Computed values

Zr6Ti12O (space group R-3m), (0001) surface, 9.6 Å film by PBEsol → density of states within about 0.2 eV of the Fermi energy 1.682 states/eV per atom
Ag2Al(100) slab (space group P4/nmm, tetragonal), 10.0 Å thick film by HSE06 (remark: doubtful) → density of states within about 0.2 eV of the Fermi energy 0.325 states/eV per atom